formula & symmetry & case & method & remark & result \\
\hline
H3PO4-mediated Si–N bond hydrolysis in Si(NH2)3–NHSi(CH3)3 (SiCN cluster model) in water & - & 1 M etchant plus 3 more explicit water molecules, associative channel, second alternative to the lowest channel identified & LC-ωPBE-D3(BJ)/SMD//B3LYP-D4 & this method missed its lab check; ωB97M-V's Si-N barriers are far below those from measured etch rates & Gibbs energy barrier at 25 °C (largest rise from the reactants or any minimum reached first) 99.5 kJ/mol \\
pristine Ir(111) surface & - & reaction OMe* + H* → MeOH (ligand's removal by adsorbed hydrogen; following MeOH → OMe* + H*), periodic surface cell, 1.02 nm² & rev-vdW-DF2//r²SCAN+rVV10 & not checked against measurements & reaction energy (to the separated products) 0.30 eV; reaction energy (to the adsorbed products, before desorption) -0.35 eV; desorption energy of the gaseous product 0.65 eV \\
gas-phase reaction Al(CH3)2Br → Al(CH2)Br + CH4 & - & - & RPBE//PBE0-D3(BJ) & the same calculation in ωB97M-V missed its lab check on main-group barriers & activation enthalpy at 298 K (one step) 305.8 kJ/mol \\
dissociative electron attachment to gas-phase MoSCl2 yielding S⁻ and MoCl2 & - & - & B2GP-PLYP-D3(BJ)//ωB97X-D3(BJ) & not checked against measurements; spin-contaminated & thermochemical threshold energy at 0 K 2.76 eV \\
OH-terminated SiO2(101) (α-cristobalite, single silanols, 4.9 OH nm⁻²) & - & etch step (*CH2)(*O)2SiF + HF(g) + NH3(g) → (*CH2)(*O)SiF2 + *OH + NH3(g) (HF breaking the Si-O back bond, with NH3 as the proton's relay; CH2 in place of one of the site's O neighbours), supercell cross-section 1.63 nm² & r²SCAN+rVV10 & - & theoretical gap of the thin slab with its surface states (before the step) 6.70 eV; theoretical gap of the thin slab with its surface states (after the step, with any gaseous product gone) 6.49 eV \\
amorphous mixed oxide of indium, gallium and zinc in the atomic proportions 2:2:1 & - & O atom (neighbours Ga at 1.85 Å (which has 4 O), Ga at 1.85 Å (4 O), In at 2.15 Å (5 O)), quenched structure 4, no defects & r²SCAN & not checked against measurements; a learned potential made the glass & initial-state O 1s binding-energy shift (relative to its element's mean in the defect-free film) 0.15 eV \\
Cu3Sn & P63/mmc & r2SCAN structure & LAK & - & mean Fermi velocity 10.9 ×10⁵ m/s \\
Cl-loss channel forming SF5⁻ in DEA to gaseous SF5Cl & - & - & ωB97M-V//ωB97X-D3(BJ) & not checked against measurements & thermochemical threshold energy at 0 K -1.61 eV \\
p(2×2) asymmetric-dimer reconstruction of clean Ge(100) & - & O atom (in O2; bonded to O, and to Ge of the surface; one of 2 alike) of reacted O3 (split into O (on Ge) and O2 (on Ge)), at a coverage of 0.78/nm² & HSE06 ΔSCF on r²SCAN+rVV10 geometries & not checked against measurements; other products may be lower; less sure, as electrons probably drifted into a level that the hole pulls down & core-level O 1s binding-energy shift (relative to O bonded to O in gaseous O3) -5.64 eV \\
reduced-density amorphous InGaZnO4 (ρ = 5.24 g cm⁻³) & - & In atom (bonded to 4 O; 3.94 Å from the defect) at an O vacancy (charge 0; the missing O was bonded to 1 In, 1 Ga and 1 Zn; nearest metals Zn at 1.7 Å, In at 1.7 Å, Ga at 2.8 Å, In at 3.1 Å and Ga at 3.3 Å) & HSE06 on r²SCAN geometries & such values missed their lab check, which had only other elements; a learned potential made the glass; the sign means little, as η is near 1 & quadrupole coupling C_Q of ¹¹⁵In 304 MHz \\
RuSi & Pm-3m & unsupported 1.77-nm-thick nanosheet with (111) faces, made, atomic layers: 21, termination: Si on both faces & r²SCAN & - & relaxed interlayer spacing (layers 1 and 2 from the top) 0.833 Å; relaxed interlayer spacing (layers 2 and 3 from the top) 0.545 Å; relaxed interlayer spacing (layers 3 and 4 from the top) 1.109 Å \\
Al2SiO5 on GaN(0001) & - & Si atom (bonded to 4 O at 1.56 to 1.69 Å; 4.6 Å into the amorphous Al2SiO5 from the interface at the N face (000-1) of GaN) in a stack & HSE06 ΔSCF & atoms' shifts narrowly missed their lab check; one small model of the interface; the frozen core made Si's shifts 12% too large in test molecules & core-level Si 2p binding-energy shift (relative to the mean line inside the amorphous Al2SiO5) 0.11 eV \\